{"compound": "Br-substituted H:Si(100)-(2×1) (1.7 Br/nm² replacing H, originally one H per dimer atom)", "system": "recoil ejection of Br from the surface, kick along the outward normal to the Br atom, which has 1 Br-Si bond to the surface and is outermost, 1.18 nm² cell at 0 K, one trajectory after a recoil of 4.947 eV", "method": "r2SCAN molecular dynamics", "maximum restoring force on the Br atom [eV/Å]": 2.23, "height of the Br atom above its initial position when the force peaks [Å]": 0.74, "polar angle of the outgoing velocity as the Br comes free [degrees]": 19, "lateral kinetic energy of the Br atom as it clears the surface [eV]": 0.08, "slab KE as Br clears the surface [eV]": 0.39, "largest slab-atom displacement at the moment the ejected Br comes clear [Å]": 0.35}